Calculated properties

Within PET-MAD (a learned potential), O/Pt(1 ML)/Ir(111) (10 L O₂ dosed at 450 K) is found to have an E_ads of the last O atoms of -1.02 eV and a mean adsorption energy of oxygen of -1.41 eV.
oxygen on Os(0001), after 30 L of O2 at 200 K was studied in PET-MAD (a learned potential), where its E_ads of the last O atoms equals -2.24 eV and its mean adsorption energy of oxygen equals -2.96 eV.
Within BEEF-vdW (VASP), O/Ru(0001) (1000 L O₂ at 700 K) is found to have an E_ads of the last O atoms of -1.30 eV and a mean adsorption energy of oxygen of -2.12 eV.
oxygen on a monolayer of Ru on Pt(111), after 1000 L of O2 at 350 K was studied in PET-MAD (a learned potential), where its E_ads of the last O atoms equals -2.50 eV and its mean adsorption energy of oxygen equals -3.41 eV.
O/Au(111) (30 L O₂ at 400 K) was studied in the mean of r²SCAN and BEEF-vdW (remark: a saddle wasn't confirmed), where its E_ads of the last O atoms equals -0.059 eV and its mean adsorption energy of oxygen equals -0.114 eV.
oxygen on a monolayer of Rh on Pt(111), after 1000 L of O2 at 250 K was studied in the mean of r²SCAN and BEEF-vdW, where its E_ads of the last O atoms equals -1.60 eV and its mean adsorption energy of oxygen equals -2.06 eV.
O/W(110) (50 L O₂ at 350 K) was studied in the mean of r²SCAN and BEEF-vdW, where its E_ads of the last O atoms equals -3.38 eV and its mean adsorption energy of oxygen equals -3.88 eV.